Calculated properties

When RhAlK2SeS3 (Cm) (1 + 1 superlattice) is calculated with PBEsol, the volume is 20.6 Å³/atom.

We ran r2SCAN on Hf2CSe (R3m) and found that its volume is 15.8 Å³/atom.

When MnCuNaTeSe (P3m1) (1 + 1 superlattice) is calculated with PBEsol+U+SOC, the net magnetic moment is 1.00 μB/atom.

When HfInN2 (P4/mmm) (3 + 3 superlattice) is calculated with PBEsol, the density of states within about 0.4 eV of the Fermi level is 0.188 states/eV per atom.

We ran r2SCAN on PbFeNbLi (F-43m) and found that its hole mass (harmonic mean over directions) is 0.913 m_e.

In the lab, InAu (phase not stated) shows a formation enthalpy of -10.8 kcal/mol, or -0.234 eV/atom (298.15 K). We ran MACE-MPA-0 (machine-learned potential) on InAu (Pnma) and found that its formation energy is -0.22 eV/atom.

When Cd2SiGeN4 (I-4) (3 + 3 superlattice) is calculated with PET-OMAD-S (machine-learned potential), the formation energy is -0.39 eV/atom.

We ran r2SCAN on γ-MoC (P-6m2) and found that its volume is 10.4 Å³/atom.